* Ag3Cl7Hf (Cm): DFT-PBEsol volume 25 Å³/atom
* CdCs4Ge2Zn (C2/m): DFT-r2SCAN shortest distance from Ge to its first shell of neighbours 2.412 Å, longest distance from Ge to its first shell of neighbours 2.589 Å
* ordered SnS0.5Se0.5 (R3m), using the Ge2SSe cell parameters: rVV10 density of states within about 0.2 eV of the Fermi level 0.210 states/eV per atom, mean Fermi velocity 5.339 10⁵ m/s, shear modulus (Hill average) 16.45 GPa, Young's modulus (Hill average) 44.37 GPa, elastic constant C11 66.77 GPa, elastic constant C12 40.04 GPa
* CoFe6Si (P4/mmm), under biaxial strain of +1% in the (110) plane: DFT-PBEsol lattice constant a 3.937 Å, lattice constant c 5.604 Å, density 8.072 g/cm³, mean distance to the nearest neighbour 2.416 Å, shortest distance from Si to its first shell of neighbours 2.417 Å, longest distance from Si to its first shell of neighbours 2.417 Å
* CoPt2 (Immm), spins parallel: PBEsol+SOC magnetic moment 0.8 μB/atom
* AuPd4In (Cmmm): DFT-PBEsol bulk modulus 178 GPa
* Ga5RuU (P4/mmm), applied [110]–[001] shear of +2.4%: v2-sregTM (remark: not the ground state; doubtful: the run may have ended in a false, metastable or unconverged electronic or spin state) density of states within about 0.2 eV of the Fermi level 0.691 states/eV per atom, spin polarisation near the Fermi level 19.49 %, largest spin moment on one atom 1.799 μB
* Ni3PtTa8 (Ibam): DFT-HSE06 calculated band gap 0.0 eV